DFT-r2SCAN gives yttrium oxide hydroxide nitrate (Y4O(NO3)(OH)9) [P21, no. 4] an ε_∞ of 2.92, an ε_ionic of 5.46, a refractive index of 1.71, a birefringence of 0.054, a sub-bandgap reflectance of 0.069 and an optical polarizability of 25.4 Å³ per formula unit.
DFT-r2SCAN predicts that ScYCF2 [P3m1, no. 156] has a single-axis rms displacement u_rms (Y, 0 K) of 0.035 Å, a single-axis rms displacement u_rms (Sc, 0 K) of 0.044 Å, a single-axis rms displacement u_rms (C, 0 K) of 0.057 Å and a single-axis rms displacement u_rms (F, 0 K) of 0.060 Å.